{"compound": "YAlSi", "space_group": "P31m, trigonal", "system": "neutral point defect v(Si) (next to 3 Al and 6 Y), 27-atom cell, from the pure elements", "method": "DFT-r2SCAN", "ΔEf [eV]": 2.17}
{"compound": "SrBiBS4", "space_group": "P-1, triclinic", "system": "neutral point defect H(i), 28-atom cell, from the pure elements", "method": "DFT-HSE06", "remark": "doubtful: it includes the strain energy of another functional's geometry", "ΔEf [eV]": 1.77}
{"compound": "Ti3S5Te", "space_group": "P3m1, trigonal", "system": "neutral point defect O(i), 36-atom cell, from the pure elements", "method": "r2SCAN+D3(BJ)", "ΔEf [eV]": -0.70}
{"compound": "Ba2Ag3ZnAl4", "space_group": "P-4m2, tetragonal", "system": "neutral point defect v(Al) (site 1 of 3), 30-atom cell, from the pure elements", "method": "r2SCAN+SOC", "remark": "doubtful: it includes the strain energy of another functional's geometry", "ΔEf [eV]": 0.89}
{"compound": "Ba2Al3", "space_group": "P-1, triclinic", "system": "neutral point defect v(Al) (site 1 of 2), 30-atom cell, Ba-rich", "method": "BLYP", "remark": "doubtful: it includes the strain energy of another functional's geometry", "ΔEf [eV]": 0.15}
{"compound": "Ca3Pd7Ag2", "space_group": "C2/m, monoclinic", "system": "neutral point defect v(Ag), 36-atom cell, from the pure elements", "method": "DFT-HSE06", "remark": "doubtful: it includes the strain energy of another functional's geometry", "ΔEf [eV]": 0.69}
{"compound": "Ca2Pd3AuSi4", "space_group": "P-4m2, tetragonal", "system": "neutral point defect v(Pd) (site 1 of 3), 40-atom cell, from the pure elements", "method": "DFT-r2SCAN", "ΔEf [eV]": 2.16}
{"compound": "Ca2RuNiGe2", "space_group": "P-4m2, tetragonal", "system": "neutral point defect Ge(Ca), 24-atom cell, from the pure elements", "method": "DFT-HSE06", "remark": "doubtful: it includes the strain energy of another functional's geometry", "ΔEf [eV]": 1.41}
{"compound": "CaInAlS4", "space_group": "Cmcm", "system": "neutral H interstitial, 28-atom cell, from the pure elements", "method": "DFT-PBEsol", "ΔEf [eV]": 0.82}
{"compound": "Sr2Ru3O8", "space_group": "C2/m, monoclinic", "system": "neutral point defect v(Ru) (site 2 of 2), 26-atom cell, from the pure elements", "method": "DFT-PBEsol", "remark": "doubtful", "ΔEf [eV]": 1.08}
{"compound": "UCoGa5", "space_group": "P4/mmm, tetragonal", "system": "neutral point defect Co(i), 28-atom cell, from the pure elements", "method": "DFT-PBEsol", "ΔEf [eV]": 0.77}
{"compound": "Li6CuB4O10", "space_group": "P1, triclinic", "system": "neutral point defect v(Li) (site 6 of 6), 42-atom cell, from the pure elements", "method": "DFT-PBEsol", "ΔEf [eV]": 2.59}
{"compound": "Cu2HfSSe2", "space_group": "P-1", "system": "neutral Se vacancy (4-fold site), 24-atom cell, from the pure elements", "method": "DFT-r2SCAN", "ΔEf [eV]": 3.08}
{"compound": "Pt3CuAl2", "space_group": "P4/mmm", "system": "neutral Cu-on-Al antisite, 24-atom cell, from the pure elements", "method": "DFT-PBEsol", "ΔEf [eV]": 1.05}
{"compound": "Hf2ZrTaS8", "space_group": "P2/m", "system": "neutral Zr-on-Hf antisite (site 1 of 2), 24-atom cell, from the pure elements", "method": "r2SCAN+D3(BJ)", "ΔEf [eV]": 0.06}
{"compound": "ZrW2MoS8", "space_group": "Cm, monoclinic", "system": "neutral point defect v(S) (site 4 of 4), 24-atom cell, from the pure elements", "method": "HSE06+D3(BJ)", "remark": "doubtful: it includes the strain energy of another functional's geometry", "ΔEf [eV]": 2.78}
{"compound": "Pb3CdSn3Te7", "space_group": "P1, triclinic", "system": "neutral point defect Te(Sn) (site 3 of 3), 28-atom cell, from the pure elements", "method": "DFT-HSE06", "remark": "doubtful: it includes the strain energy of another functional's geometry", "ΔEf [eV]": 1.27}
{"compound": "Mg2MnRh3", "space_group": "P4/mmm, tetragonal", "system": "neutral point defect Mn(Rh) (8-fold site), 24-atom cell, from the pure elements", "method": "PET-OMat-S (machine-learned potential)", "ΔEf [eV]": 1.09}
{"compound": "Y3Pt2Ni", "space_group": "P21/m, monoclinic", "system": "neutral point defect Pt(Ni), 24-atom cell, from the pure elements", "method": "r2SCAN+rVV10", "ΔEf [eV]": -1.85}
{"compound": "Ga2Al3As4Sb", "space_group": "Imm2", "system": "neutral H interstitial, 30-atom cell, from the pure elements", "method": "PET-OMat-S+D3(BJ) (machine-learned potential)", "ΔEf [eV]": 1.29}
{"compound": "Mg3MnN3", "space_group": "P-3", "system": "neutral N vacancy, 42-atom cell, from the pure elements", "method": "PET-OMat-S (machine-learned potential)", "ΔEf [eV]": 2.28}
{"compound": "Ca2TaPt3Si4", "space_group": "P-4m2, tetragonal", "system": "neutral point defect v(Ta), 40-atom cell, from the pure elements", "method": "TM", "remark": "doubtful: it includes the strain energy of another functional's geometry", "ΔEf [eV]": 1.86}
{"compound": "BaTiO3", "space_group": "Pm", "system": "neutral O vacancy (next to 2 Ti), 30-atom cell, from the pure elements", "method": "WC", "remark": "doubtful: it includes the strain energy of another functional's geometry", "ΔEf [eV]": 5.73}
{"compound": "Hf4Zr2CN5", "space_group": "C2/m, monoclinic", "system": "neutral point defect v(Hf), 36-atom cell, from the pure elements", "method": "MS0", "remark": "doubtful: it includes the strain energy of another functional's geometry", "ΔEf [eV]": 2.64}